Simulation summary

Task: estimate the rev-vdW-DF2 result for CCN* -> C2* + N* on δ-Ni2Si(100) with Ni termination, in the b < a < c setting (remark: not checked against measurements).
Answer: reaction energy (each species adsorbed separately) 0.11 eV

Task: estimate the DFT (r2SCAN) result for Mn at the Σ13 (431)[-111] symmetric tilt grain boundary in fcc Cu (substituting for Cu, 3.07 solute atoms per nm²).
Answer: shortest Mn-Cu distance 2.56 Å, Bader charge of the Mn solute 0.80 e, expansion normal to the boundary, relative to the clean one 0.07 Å and magnetic moment of the Mn solute 4.16 μB

Q: What does DFT (r2SCAN) give for interstitial O in amorphous In-Zn-O with an In/Zn atomic ratio of 5/1 (charge -1, with O bonded to Zn at 2.02 Å, In at 2.31 Å, In at 2.32 Å, In at 2.41 Å) (remark: a learned potential made the glass)?
A: The Bader charge of that O is -1.15 e.

Q: What does RPBE//r2SCAN+rVV10 give for the etch step *Al + *NH + HCl(g) + H2O(g) → *Al-Cl + *NH-H + H2O(g) (HCl splitting its H-Cl bond over Al and NH, with H2O as the proton's relay) on AlN(10-10) surface with one terminal Al-F bond per top-layer Al and one terminal N-H bond per top-layer N (cell area 0.93 nm²) (remark: not checked against measurements; a better way to the gas may need less)?
A: The desorption energy of the gaseous product is 0.18 eV.

Task: estimate the ωB97X-D3(BJ) result for gaseous SiH(NHMe)⁺ (doublet, cation of: hydrido(methylamido)silicon).
Answer: Hirshfeld charge on the Si atom 0.73 e, Hirshfeld charge on the lone H on the central Si 0.04 e, Hirshfeld charge on the methylamido ligand 0.23 e, Hirshfeld spin population on the Si atom 0.80, Hirshfeld spin population on the lone H on the central Si 0.13 and Hirshfeld spin population on the methylamido ligand 0.07

Task: estimate the DFT (r2SCAN) result for an As(Hf) center in monoclinic HfO2 (in the q = +1 charge state).
Answer: Bader charge of Hf (mean over 2 atoms 3.4 Å from the defect's centre) 2.65 e, Bader charge of O (one atom 3.5 Å from the defect's centre) -1.29 e, Bader charge of Hf (mean over 2 atoms 3.6 Å from the defect's centre) 2.66 e, Bader charge of O (one atom 3.7 Å from the defect's centre) -1.28 e and Bader charge of Hf (one atom 3.8 Å from the defect's centre) 2.66 e

Q: What does harmonic transition-state theory on RPBE//rev-vdW-DF2 give for the MoNCl(a) + H(a) → MoN(a) + HCl(a) step on a β-Mo2N(001) slab with both Mo and N in the terminating layer (remark: probably too high; only an estimate, as no saddle converged)?
A: The log10 of the forward rate constant in s⁻¹ (200 °C, per site at unit coverages) is -33.5, the log10 of the forward rate constant in s⁻¹ (300 °C, per site at unit coverages) is -25.2, the log10 of the forward rate constant in s⁻¹ (400 °C, per site at unit coverages) is -19.3 and the log10 of the backward rate constant in s⁻¹ (300 °C, per site at unit coverages) is -2.9.

Task: estimate the rev-vdW-DF2//r2SCAN+rVV10 result for the etch step Cl2(g) → 2 Cl (each on 1 Co and 1 Si) (Cl2 breaking its Cl-Cl bond) on adsorbate-free CoSi2(111) slab with a Si–Co–Si surface trilayer (1.10 nm² supercell) (remark: not checked against measurements).
Answer: adsorption energy before reaction (negative if bound) -0.22 eV and reaction energy (from the separated reactants to the product) -3.72 eV

Q: What does G0W0@r2SCAN + r2SCAN relaxation energies give for a C(i) center in alpha-AlF3 (remark: a lower state may be missing; an unsure finite-size correction; the host's gap may be too narrow; not converged with the cell's size; not checked against measurements)?
A: The transition level above valence band (+2/+1) is 6.29 eV.

Q: What does HSE06 ΔSCF on r2SCAN+rVV10 geometries give for a surface O atom (bonded to 2 Ti and 4 Sr; 2.0 Å below the surface's top heavy atom; one of 16 alike) of bare tetragonal SrTiO3(001), SrO-ended (remark: its lab check passed, but had no case like this; the real surface's full reconstruction is left out)?
A: The core-level O 1s binding energy (from the vacuum level, calibrated to one measured line) is 532.14 eV and the core-level O 1s binding-energy shift (relative to the substrate's own line) is 0.73 eV.

Task: estimate the rev-vdW-DF2 result for SiH2CH2CHCH2 adsorbed on Si-terminated IrSi(011) (axes b < a < c).
Answer: longest Si-H bond length within the adsorbate 1.78 Å

Task: estimate the rev-vdW-DF2 result for an adlayer of (CH3)3CN on Si-terminated hexagonal MoSi2(10-11) (1.78 nm² cell).
Answer: work function (2.2 per nm²) 3.90 eV, mean Bader charge per adsorbate (2.2 per nm²) -1.43 e, work function (2.8 per nm²) 3.76 eV, mean Bader charge per adsorbate (2.8 per nm²) -1.44 e, work function (3.4 per nm²) 3.61 eV and mean Bader charge per adsorbate (3.4 per nm²) -1.44 e

Task: estimate the r2SCAN+rVV10 result for an adsorbed copper cluster of 5 atoms on clean α-Al2O3(0001) (lowest-energy structure found, unreacted with the surface) (remark: this method missed its lab check; the flat form isn't level).
Answer: binding energy per atom against isolated adatoms (positive if bound) 1.34 eV, energy to detach one atom as an isolated adatom 1.77 eV, energy per atom relative to the bulk metal 1.39 eV, binding energy per atom against free atoms (positive if bound) 2.75 eV and energy to split into adsorbed clusters of 3 and 2 atoms 1.69 eV

Task: estimate the r2SCAN+rVV10 result for Sc-doped tetragonal (P42/nmc) ZrO2 with Sc on 6.25% of cation sites and compensating vacancies on 1.56% of O sites (+3% biaxial strain relative to the polar phase's (111) plane, lowest-energy orientation for this phase, one Zr30Sc2O63 SQS cell) (remark: not checked against measurements; the tetragonal cell is distorted, and is tetragonal only on average).
Answer: shortest edge of the pseudocubic cell 5.127 Å, middle edge of the pseudocubic cell 5.144 Å and longest edge of the pseudocubic cell 5.251 Å

Q: What does DFT (r2SCAN) give for a Zn atom (bonded to 4 O; 1.72 Å from the defect) at an O vacancy (charge 0; the missing O was bonded to 1 In and 3 Zn; nearest metals Zn at 1.5 Å, Zn at 1.7 Å, Zn at 1.7 Å, Zn at 2.7 Å and In at 3.0 Å) in amorphous InZnO_x (In/Zn = 1/1) (remark: such values missed their lab check; a learned potential made the glass; it may ionize in a larger cell; includes a lasting rearrangement of the glass)?
A: The quadrupole coupling C_Q of ⁶⁷Zn is 31.0 MHz and the field-gradient asymmetry η is 0.46.

Task: estimate the r2SCAN+rVV10 result for WF6 adsorbed on fluorinated β-Ga2O3(010) with 2.9 terminal and 8.7 bridging F per nm² (coverage 0.73 × 10¹⁴ cm⁻², molecular state) (remark: the surface is metastable, as it has a lower form).
Answer: net Bader charge on the adsorbate -0.06 e and vacuum level shift on adsorption -0.39 eV